Simulation summary

A vanadium substitutional in c-silicon (defect density 1e20 cm-3, -1 charge state, 2 unpaired spins, electron-phonon scattering not included) was studied in PBEsol (partly with r2SCAN force constants) + T-matrix and Boltzmann transport (remark: the same calculation in r2SCAN missed its lab check on dopants that give free carriers; leaves out scattering by the defect's spin or reorientation; from a small supercell, whose images affect the defect strongly), where its phonon thermal conductivity degradation (T = 300 K) equals 48 % and its Δ(1/κ) at 300 K equals 7.2 m K/kW.
Mg on Ga's site at the antiphase boundary on (110) in GaP in F-43m (after sliding sideways from the ideal structure, charge -1, relative to its site in the bulk) was studied in HSE06 on r2SCAN geometries (VASP) (remark: not checked against measurements; the reference site may not be converged), where its site energy at 0.9 Å from the fault center with 3 P and 1 Ga neighbors equals 0.629 eV and its E$_{site}$ at d = 2.9 Å from the fault center (next to 4 P) equals -0.147 eV.
An O atom (bonded to 1 In and 2 Ga; 2.98 Å from the defect) at an O vacancy holding one H (charge -1; as H on metal; the missing O was bonded to 1 In, 1 Ga and 2 Zn; nearest metals Ga at 1.2 Å, Ga at 1.7 Å, Ga at 2.8 Å, Zn at 3.0 Å and In at 3.3 Å) in a-InGaZnO$_4$ (cooling rate 3 K/ps) was studied in HSE06 on r2SCAN geometries (remark: such values missed their lab check; a learned potential made the glass; it may ionize in a larger cell; metals trap two of the electrons, and in HSE06 such forms are almost never as stable as charge +1), where its ¹⁷O C_Q equals 4.19 MHz.
gaseous MoF5 (name: molybdenum pentafluoride) was studied in PBE0-D3(BJ)//ωB97X-D3(BJ) (remark: not checked against measurements), where its vertical IP equals 10.45 eV, its AIE equals 10.07 eV, its EA (vertical) equals 2.55 eV, its electron affinity (adiabatic) equals 3.17 eV and its anion vertical detachment energy equals 3.78 eV.
Pca2₁ HfO$_2$ with 12.5% Yb on cation sites, compensated by vacancies on 3.12% of O sites (0 GPa, one Hf$_{28}$Yb$_4$O$_{62}$ quasirandom supercell, spatially uniform +P to −P switching, cross-plane oxygen motion through Pbcm) was studied in HSE06 on r2SCAN+rVV10 geometries (remark: not checked against measurements), where its polarization switching barrier equals 204.9 meV per formula unit.
The band of the free N-H stretch of hydrogen-bonded NH2 bonded to Al (one mode per cell) at the reacting site after the step N-H* + HfCl4 → N-HfCl3* + HCl on AlN(10$\bar{1}$0) with 1 ML NH$_2$ atop surface Al and 1 ML H atop surface N (one per site) (0.9 nm² surface cell) was studied in r2SCAN+rVV10 (remark: the product may have lower forms), where its mean bond length ⟨r⟩ of the stretching bonds equals 1.010 Å.
An As substitutional on Si neighboring a N substitutional on O in α-quartz silicon dioxide in P3$_2$21 (charge +1, spin 1/2, about C1 symmetry, nucleus: Si with 3 O at 1.59 to 1.60 Å and 1 N at 1.76 Å, 1.76 Å from the atom with the most spin) was studied in DD-PBE0 on HSE06 geometries, where its ∫(ρ↑ − ρ↓) dV over the atom's Voronoi cell equals -0.001 electrons.
Within r2SCAN+rVV10, the reaction N-H* + SiH2Cl2 → N-SiHCl2* + H2 (first ligand exchange) on β-Si$_3$N$_4$(0001) with NH$_2$ at 6.0 × 10¹⁴ cm⁻² and NH at 6.0 × 10¹⁴ cm⁻² (cell area 1.50 nm²) (remark: not checked against measurements; other bonds change too) is found to have an energy of the separated products relative to the separated reactants of -1.04 eV, an energy change on going from infinitely separated reactants to surface-bound products, before any desorb of -1.10 eV and a desorption energy of the gaseous byproduct of 0.06 eV.